{"formula": "Sn3SSeTe", "sg": "P3m1, no. 156", "case": "in the Pb3SSeTe lattice", "xc": "HSE06@PBE", "calculated smallest direct gap [eV]": 0.261}